{"formula": "metathesis reaction HfI4 + Al(CH3)3 → Hf(CH3)I3 + Al(CH3)2I in the gas phase", "xc": "transition-state theory with Eckart tunneling on r²SCAN-D4//ωB97X-D3(BJ)", "remark": "not checked against measurements; a lower saddle may exist; one step's saddle wasn't found in DFT; overstated, as the saddle lies below the reactants", "log10 of the bimolecular rate constant in cm³/(molecule·s) at 100 °C (high-pressure limit)": -17.3, "log10 of the bimolecular rate constant in cm³/(molecule·s) at 200 °C (high-pressure limit)": -16.7, "log10 of the bimolecular rate constant in cm³/(molecule·s) at 300 °C (high-pressure limit)": -16.2, "log10 of the bimolecular rate constant in cm³/(molecule·s) at 400 °C (high-pressure limit)": -15.9}
{"formula": "the gas-phase ligand exchange Hf(CH3O)4 + AlH3 → HfH(CH3O)3 + AlH2(CH3O)", "xc": "transition-state theory with Eckart tunneling on PBE0-D3(BJ)//ωB97X-D3(BJ)", "remark": "not checked against measurements; in ωB97M-V at 300 °C it's limited by the products' separation, so only an upper bound; overstated, as the saddle lies below the reactants; the pair may be trapped as a complex", "log10 of the bimolecular rate constant in cm³/(molecule·s) at 100 °C (high-pressure limit)": -11.3, "log10 of the bimolecular rate constant in cm³/(molecule·s) at 200 °C (high-pressure limit)": -10.4, "log10 of the bimolecular rate constant in cm³/(molecule·s) at 300 °C (high-pressure limit)": -9.9, "log10 of the bimolecular rate constant in cm³/(molecule·s) at 400 °C (high-pressure limit)": -9.6}
{"formula": "the gas-phase silylation AlH(CH3)2 + Si2H6 → AlH(SiH3)(CH3) + SiH3CH3", "xc": "transition-state theory with Eckart tunneling on PW6B95-D3(BJ)//ωB97X-D3(BJ)", "remark": "not checked against measurements", "log10 of the bimolecular rate constant in cm³/(molecule·s) at 100 °C (high-pressure limit)": -31.8, "log10 of the bimolecular rate constant in cm³/(molecule·s) at 200 °C (high-pressure limit)": -28.3, "log10 of the bimolecular rate constant in cm³/(molecule·s) at 300 °C (high-pressure limit)": -25.9, "log10 of the bimolecular rate constant in cm³/(molecule·s) at 400 °C (high-pressure limit)": -24.3}
{"formula": "the gas-phase ligand exchange TaF5 + SiH(CH3)3 → TaHF4 + SiF(CH3)3", "xc": "transition-state theory with Eckart tunneling on PW6B95-D3(BJ)//ωB97X-D3(BJ)", "remark": "not checked against measurements", "log10 of the bimolecular rate constant in cm³/(molecule·s) at 100 °C (high-pressure limit)": -20.9, "log10 of the bimolecular rate constant in cm³/(molecule·s) at 200 °C (high-pressure limit)": -19.5, "log10 of the bimolecular rate constant in cm³/(molecule·s) at 300 °C (high-pressure limit)": -18.6, "log10 of the bimolecular rate constant in cm³/(molecule·s) at 400 °C (high-pressure limit)": -18.0}
{"formula": "metathesis reaction InCl3 + Si2H6 → InHCl2 + SiH3SiH2Cl in the gas phase", "xc": "transition-state theory with Eckart tunneling on CCSD(T)//ωB97X-D3(BJ)", "remark": "not checked against measurements; its basis overbinds saddles with such heavy atoms, so the barrier is probably too low", "log10 of the bimolecular rate constant in cm³/(molecule·s) at 100 °C (high-pressure limit)": -24.0, "log10 of the bimolecular rate constant in cm³/(molecule·s) at 200 °C (high-pressure limit)": -21.9, "log10 of the bimolecular rate constant in cm³/(molecule·s) at 300 °C (high-pressure limit)": -20.5, "log10 of the bimolecular rate constant in cm³/(molecule·s) at 400 °C (high-pressure limit)": -19.5}
{"formula": "gas-phase ligand exchange Co(acac)2 + BH3 → CoH(acac) + BH2OC(CH3)(CHC(CH3)(O))", "case": "acac: acetylacetonate", "xc": "transition-state theory with Eckart tunneling on PBE0-D3(BJ)//ωB97X-D3(BJ)", "remark": "not checked against measurements", "log10 of the bimolecular rate constant in cm³/(molecule·s) at 100 °C (high-pressure limit)": -14.7, "log10 of the bimolecular rate constant in cm³/(molecule·s) at 200 °C (high-pressure limit)": -14.5, "log10 of the bimolecular rate constant in cm³/(molecule·s) at 300 °C (high-pressure limit)": -14.3, "log10 of the bimolecular rate constant in cm³/(molecule·s) at 400 °C (high-pressure limit)": -14.1}
{"formula": "gas-phase reaction H2O + cyclo[NHSiH2NHSiH2] → NH2SiH2NHSiH2OH", "case": "second reactant: a molecular model of a silazane ring of two Si; surface modeled: silicon nitride", "xc": "transition-state theory with Eckart tunneling on CCSD(T)//ωB97X-D3(BJ)", "remark": "not checked against measurements; a structure keeps a stray imaginary mode", "log10 of the bimolecular rate constant in cm³/(molecule·s) at 100 °C (high-pressure limit)": -22.0, "log10 of the bimolecular rate constant in cm³/(molecule·s) at 200 °C (high-pressure limit)": -20.2, "log10 of the bimolecular rate constant in cm³/(molecule·s) at 300 °C (high-pressure limit)": -19.1, "log10 of the bimolecular rate constant in cm³/(molecule·s) at 400 °C (high-pressure limit)": -18.2}
{"formula": "the gas-phase protolysis WCl5 + (CH3)2NNH2 → W(CH3N(CH3)NH)Cl4 + HCl", "xc": "transition-state theory with Eckart tunneling on PBE0-D3(BJ)//ωB97X-D3(BJ)", "remark": "the same calculation in ωB97M-V missed its lab check on rates; overstated, as the saddle lies below the reactants; strong spin-orbit coupling is left out", "log10 of the bimolecular rate constant in cm³/(molecule·s) at 100 °C (high-pressure limit)": -10.8, "log10 of the bimolecular rate constant in cm³/(molecule·s) at 200 °C (high-pressure limit)": -11.8, "log10 of the bimolecular rate constant in cm³/(molecule·s) at 300 °C (high-pressure limit)": -12.4, "log10 of the bimolecular rate constant in cm³/(molecule·s) at 400 °C (high-pressure limit)": -12.7}
{"formula": "the gas-phase oxidative addition Rh(CH2CHCH2)(CO)2 + SiH2Cl2 → Rh(CH2CHCH2)(SiH2Cl)Cl(CO)2", "xc": "transition-state theory with Eckart tunneling on PW6B95-D3(BJ)//ωB97X-D3(BJ)", "remark": "the same calculation in ωB97M-V missed its lab check on rates; may be far slower at low pressure", "log10 of the bimolecular rate constant in cm³/(molecule·s) at 100 °C (high-pressure limit)": -25.5, "log10 of the bimolecular rate constant in cm³/(molecule·s) at 200 °C (high-pressure limit)": -23.4, "log10 of the bimolecular rate constant in cm³/(molecule·s) at 300 °C (high-pressure limit)": -22.0, "log10 of the bimolecular rate constant in cm³/(molecule·s) at 400 °C (high-pressure limit)": -20.9}
{"formula": "gas-phase reaction Hf(CH3)2Cp2 + SiH3NHSiH3 → Hf(N(SiH3)2)(CH3)2Cp + CpH", "case": "second reactant: a molecular model of an imide bridge; surface modeled: silicon nitride", "xc": "transition-state theory with Eckart tunneling on PBE0-D3(BJ)//ωB97X-D3(BJ)", "remark": "not checked against measurements", "log10 of the bimolecular rate constant in cm³/(molecule·s) at 100 °C (high-pressure limit)": -32.6, "log10 of the bimolecular rate constant in cm³/(molecule·s) at 200 °C (high-pressure limit)": -29.2, "log10 of the bimolecular rate constant in cm³/(molecule·s) at 300 °C (high-pressure limit)": -26.9, "log10 of the bimolecular rate constant in cm³/(molecule·s) at 400 °C (high-pressure limit)": -25.3}
{"formula": "O-atom transfer VOCl3(g) + CO(g) → VCl3(g) + CO2(g)", "xc": "transition-state theory with Eckart tunneling on r²SCAN-D4//ωB97X-D3(BJ)", "remark": "the same calculation in ωB97M-V missed its lab check on rates; spin-contaminated; part of the path wasn't followed, so the barrier may be higher; needs a change of spin, so may be far slower", "log10 of the high-pressure-limit rate constant (cm³ molecule⁻¹ s⁻¹) for the singlet pathway at 100 °C": -28.1, "log10 of the high-pressure-limit rate constant (cm³ molecule⁻¹ s⁻¹) for the singlet pathway at 200 °C": -24.8, "log10 of the high-pressure-limit rate constant (cm³ molecule⁻¹ s⁻¹) for the singlet pathway at 300 °C": -22.6, "log10 of the high-pressure-limit rate constant (cm³ molecule⁻¹ s⁻¹) for the singlet pathway at 400 °C": -21.1}
{"formula": "the gas-phase protolysis MoO2Br2 + H2O2 → MoO2(OOH)Br + HBr", "xc": "transition-state theory with Eckart tunneling on ωB97M-V//ωB97X-D3(BJ)", "remark": "this method missed its lab check on rates", "log10 of the bimolecular rate constant in cm³/(molecule·s) at 100 °C (high-pressure limit)": -21.0, "log10 of the bimolecular rate constant in cm³/(molecule·s) at 200 °C (high-pressure limit)": -19.7, "log10 of the bimolecular rate constant in cm³/(molecule·s) at 300 °C (high-pressure limit)": -18.8, "log10 of the bimolecular rate constant in cm³/(molecule·s) at 400 °C (high-pressure limit)": -18.2}
{"formula": "gas-phase silylation Rh(acac)(cod) + Si2H6 → Rh(SiH3)(cod) + SiH3OC(CH3)(CHC(CH3)(O))", "case": "acac: acetylacetonate, cod: 1,5-cyclooctadiene", "xc": "transition-state theory with Eckart tunneling on PBE0-D3(BJ)//ωB97X-D3(BJ)", "remark": "not checked against measurements; a far lower saddle may exist", "log10 of the bimolecular rate constant in cm³/(molecule·s) at 100 °C (high-pressure limit)": -22.5, "log10 of the bimolecular rate constant in cm³/(molecule·s) at 200 °C (high-pressure limit)": -20.7, "log10 of the bimolecular rate constant in cm³/(molecule·s) at 300 °C (high-pressure limit)": -19.8, "log10 of the bimolecular rate constant in cm³/(molecule·s) at 400 °C (high-pressure limit)": -19.1}
{"formula": "metathesis reaction NbF5 + SiCl4 → NbClF4 + SiCl3F in the gas phase", "xc": "transition-state theory with Eckart tunneling on CCSD(T)//ωB97X-D3(BJ)", "remark": "not checked against measurements; its basis overbinds saddles with such heavy atoms, so the barrier is probably too low", "log10 of the bimolecular rate constant in cm³/(molecule·s) at 100 °C (high-pressure limit)": -23.2, "log10 of the bimolecular rate constant in cm³/(molecule·s) at 200 °C (high-pressure limit)": -21.4, "log10 of the bimolecular rate constant in cm³/(molecule·s) at 300 °C (high-pressure limit)": -20.1, "log10 of the bimolecular rate constant in cm³/(molecule·s) at 400 °C (high-pressure limit)": -19.2}
{"formula": "gas-phase reaction MoF6 + Si(CH3)(OSiH3)3 → Mo(CH3)F5 + SiF(OSiH3)3", "case": "second reactant: a molecular model of a methyl; surface modeled: a low-k organosilicate", "xc": "transition-state theory with Eckart tunneling on ωB97M-V//ωB97X-D3(BJ)", "remark": "not checked against measurements", "log10 of the bimolecular rate constant in cm³/(molecule·s) at 100 °C (high-pressure limit)": -43.6, "log10 of the bimolecular rate constant in cm³/(molecule·s) at 200 °C (high-pressure limit)": -37.8, "log10 of the bimolecular rate constant in cm³/(molecule·s) at 300 °C (high-pressure limit)": -34.0, "log10 of the bimolecular rate constant in cm³/(molecule·s) at 400 °C (high-pressure limit)": -31.3}
{"formula": "metathesis reaction MoOF4 + SiH2Cl2 → MoOClF3 + SiH2ClF in the gas phase", "xc": "transition-state theory with Eckart tunneling on r²SCAN-D4//ωB97X-D3(BJ)", "remark": "not checked against measurements", "log10 of the bimolecular rate constant in cm³/(molecule·s) at 100 °C (high-pressure limit)": -22.2, "log10 of the bimolecular rate constant in cm³/(molecule·s) at 200 °C (high-pressure limit)": -20.5, "log10 of the bimolecular rate constant in cm³/(molecule·s) at 300 °C (high-pressure limit)": -19.4, "log10 of the bimolecular rate constant in cm³/(molecule·s) at 400 °C (high-pressure limit)": -18.6}